DFT results

Crystal, Symmetry, Case, measured, Method, Remark, Result
CrPt3Se8, C2/m, -, -, LDA, -, density of states within about 0.4 eV of the Fermi level 0.301 states/eV per atom; spin polarisation near the Fermi level 21.23 %; largest spin moment on one atom 2.635 μB
TiNb4, I4/m, -, -, PBEsol, -, volume 17.3 Å³ per atom
LiFeBr2I2, C2, (001) plane strained biaxially by -1.5%, -, rSCAN, -, net magnetic moment 0.00 μB per atom
HfPtS4, P1, at 1.5 GPa, -, r2SCAN0, -, calculated band gap 2.43 eV
Zr2TiCN2, P3m1, "+1.2% shear, axes [0001] and [1-100]", -, MGGAC, -, calculated band gap 0.00 eV
Hf2BiAs, R-3m, -, -, LDA, -, density of states within about 0.2 eV of the Fermi level 0.409 states/eV per atom; mean Fermi velocity 4.149 10⁵ m/s
InCuSb, F-43m, -, -, r²SCAN, -, formation energy 0.01 eV per atom
C6HF5O, Cc, -1% [100] uniaxial strain, -, r2SCAN+D3(BJ), -, "energy relative to the unstrained cell 0.059 meV/atom; uniaxial stress, positive in tension -0.162 GPa"
Mn4NiC2As, P-6m2, (11-20) plane strained biaxially by +1.6%, -, PBEsol, -, "density of states within about 0.2 eV of the Fermi level 0.738 states/eV per atom; spin polarisation near the Fermi level -13.58 %; largest spin moment on one atom 2.084 μB; energy relative to the unstrained cell 5.448 meV/atom; mean in-plane stress, positive in tension 5.161 GPa"
A15 V3Ge, Pm-3n, -, -, rSCAN, -, density of states within about 0.2 eV of the Fermi level 1.432 states/eV per atom
TiCuSi, P63/mmc, -, -, r²SCAN, -, bulk modulus 158 GPa
KSbI4, C2/m, (100) plane strained biaxially by +0.75%, -, HSE06+D3, -, calculated band gap 2.02 eV
Ni2GeO4, Fd-3m, -, -, DD-r2SCANH, -, net magnetic moment 0.57 μB per atom
YAgSe2, C2/m, (100) plane strained biaxially by +3%, -, r²SCAN, doubtful, mean electron effective mass 0.37 electron masses
Ag2BiSbS2Cl4, Amm2, -, -, LDA, -, hole mass (harmonic mean over directions) 0.754 m_e
SrCaFeN2, C2/m, -2.25% [100] uniaxial strain, -, r²SCAN, -, mean electron effective mass 1.10 electron masses
Mo2S2SeTe, P3m1, (0001) plane strained biaxially by -1%, -, GW (G0W0 from PBE), -, calculated band gap 1.06 eV
Hf3ZrS8, P2/m, -, -, PET-OMat-S+D3(BJ) (machine-learned potential), -, volume 22.1 Å³ per atom
CSe2 (carbon diselenide), Cmce, -, -, PET-OMat-S (machine-learned potential), doubtful: it includes the strain energy of another functional's geometry, formation energy 0.66 eV per atom
C5H3I2N, Fmm2, +1.5% uniaxial strain along [100], -, rVV10, -, calculated smallest direct gap 3.111 eV
LaSm3N4, Pm-3m, -, -, r²SCAN, -, spin polarisation near the Fermi level 99.87 %; largest spin moment on one atom 5.067 μB
CmSe2, P4/nmm, -, -, PBEsol, -, formation energy -1.56 eV per atom
HfNi2Ru4Zn, Amm2, (001) plane strained biaxially by -0.75%, -, PBEsol, -, "density of states within about 0.2 eV of the Fermi level 0.918 states/eV per atom; energy relative to the unstrained cell 1.631 meV/atom; mean in-plane stress, positive in tension -2.629 GPa"
C10H16N4O4, P21/c, at 3 GPa, -, PET-OMat-S+D3(BJ) (machine-learned potential), without LO-TO splitting, highest zone-center phonon frequency 3165 cm⁻¹
Mn2Se3, R-3c, -, -, r²SCAN, -, volume 20.5 Å³ per atom
Co2Ni3, Immm, -, "Co0.4Ni0.6 (alloy, Fm-3m): density 9 g/cm³ (film, electrodeposited)", PBEsol, -, density 9.414 g/cm³; mean distance to the nearest neighbour 2.427 Å; lattice constant a 2.434 Å; lattice constant b 3.498 Å; lattice constant c 12.18 Å; mean distance from the Co site to its 12 nearest neighbours 2.447 Å
TiTcPtAl, F-43m, -, -, vdW-DF2, -, volume 15.7 Å³ per atom
V4GaGeC2, P-6m2, -, -, MACE-MPA-0 (machine-learned potential), -, formation energy -0.53 eV per atom
MnGeTe3, R-3, (10-10)-layered antiferromagnetic order, -, HSE06, -, net magnetic moment 0.00 μB per atom
LiYbSi, P-6m2, -, -, MACE-MPA-0 (machine-learned potential), -, elastic constant C44 21.03 GPa; Poisson's ratio (Hill average) 0.202; longitudinal speed of sound in a polycrystal 3.432 km/s; transverse speed of sound in a polycrystal 2.097 km/s; elastic Debye temperature 251.9 K
Fe2Pd9Bi, I4/mmm, -, -, PBEsol, not the ground state, lattice constant a 5.540 Å; lattice constant c 23.40 Å; density 11.83 g/cm³; mean distance to the nearest neighbour 2.722 Å; shortest distance from Bi to its first shell of neighbours 2.770 Å; longest distance from Bi to its first shell of neighbours 2.820 Å
MgZn2O3, P3m1, -, -, PET-OMAD-S (machine-learned potential), -, volume 11.8 Å³ per atom